First-principles data

monoclinic TiTa2VO8 (space group P2/m) by PET-OMat-S (machine-learned potential) (remark: doubtful: the cell and its end members may not have kept one structure) → TiV3O8–TiTa3O8 mixing energy (P2/m endmembers as reference) -150.8 meV atom⁻¹